At the DFT-r2SCAN level, the Σ7 (0001) twist grain boundary in hcp Hf (remark: not checked against measurements) shows a work of separation to the crystal's plain, relaxed faces of 3.35 J/m² and a work of cleaving the perfect crystal on the boundary's planes of 3.82 J/m².